| formula | symmetry | theory | result |
|---|---|---|---|
| omega-Fe | P6/mmm | r2SCAN | mean Bader charge (Fe) 0.00 e |
| La₃Ni₃Sn | P6₃/m | r2SCAN | absorption of a small sphere in water (400 to 700 nm) 17 μm²/μm³; absorption of a small sphere in water (700 to 1350 nm) 4.4 μm²/μm³ |
| ScMg₅In₂ | Amm2 | r2SCAN | elastic constant (C44) 8.4 GPa; elastic constant (C55) 24.9 GPa; elastic constant (C66) 12.5 GPa |
| CaLa2Pd | Pnma | r2SCAN | plasma frequency 1.88 eV; rms Fermi velocity 2.52 ×10⁵ m/s; resistivity times mean free path 37.4 ×10⁻¹⁶ Ω m²; lowest plasma frequency 1.73 eV; highest plasma frequency 2.00 eV; resistivity times mean free path along best axis 32.5 ×10⁻¹⁶ Ω m² |
| CeHBr₂ | R3m | r2SCAN+rVV10 | energy above hull 0.0 meV/atom; cohesive energy 4.15 eV/atom; density 5.07 g/cm³ |
| YAgS2 | I41md | HSE06 | computed least direct gap 3.15 eV; computed band gap with spin-orbit coupling 1.87 eV |
| TaPt₆Cu | P4/mmm | r2SCAN | shear modulus 92.3 GPa; Young's modulus 248 GPa; Poisson ratio 0.34; density 19.6 g/cm³; hydrostatic bulk modulus 259 GPa; universal anisotropy index 0.33 |
| Sr2IO5 | C2 | HSE06 | computed least direct gap 1.93 eV; computed band gap with spin-orbit coupling 1.70 eV |
| La₆Pt₂In | C2/m | r2SCAN | interband ε2 (0.5 eV) 80; interband ε2 (0.75 eV) 53; interband ε2 (1 eV) 44; interband ε2 (1.25 eV) 35; interband ε2 (1.5 eV) 28; interband ε2 (2 eV) 22 |
| Y₆Fe₂Ga | Immm | r2SCAN | elastic constant (C11) 89.0 GPa; elastic constant (C12) 35.1 GPa; elastic constant (C13) 45.6 GPa; elastic constant (C22) 91.4 GPa; elastic constant (C23) 33.3 GPa; elastic constant (C33) 80.9 GPa |
| Ag₃MnF₆ | P2₁/c | HSE06 | computed least direct gap 2.77 eV |
| P₄O₆S₄ | I4̄c2 | r2SCAN+rVV10 | hole mass (in the ab plane) 2.3 m_e; hole mass (along c) 2.5 m_e |
| SrGa₂Ge₂ | Pnma | r2SCAN | unscreened plasma energy of free electrons 2.01 eV; least unscreened plasma energy over polarisations 1.35 eV; lowest plasmon 13.51 eV; sunlight absorbed by an opaque piece 50 %; daylight through a 10 nm film 13 %; width of hyperbolic range 0.02 eV |
| Cs₂CeAcS₄ | P2/m | r2SCAN+rVV10 shifted to the HSE06 gap | refractive index at long wavelengths 1.97; electronic permittivity 3.87; refractive index at 589 nm 2.01; birefringence at long wavelengths 0.059; birefringence at 589 nm 0.068; Abbe number 28 |
| LiBaBiSe₃ | P2₁/m | r2SCAN shifted to the HSE06 gap+SOC | refractive index at 589 nm (at 23° from a) 3.46; refractive index at 589 nm (at 38° from c) 3.71; refractive index at 589 nm (along b) 3.93 |
| Y3CuS2 | Immm | r2SCAN | volume 21.9 Å³ per atom |